Calculated properties

formula  space group  method  result
MgHgSn2As4  I-4  the study of doping limits (r2SCAN+rVV10, against HSE06's band edges)  n-type Fermi-level limit below E_C -0.63 eV; p-type pinning level E_pin − E_VBM 0.31 eV; lesser of the p-type doping limit above E_V and the n-type doping limit below E_C -0.63 eV
monoclinic AgSb2S3Cl  P21/m  the study of doping limits (r2SCAN, against HSE06's band edges)  n-type Fermi-level limit below E_C 0.716 eV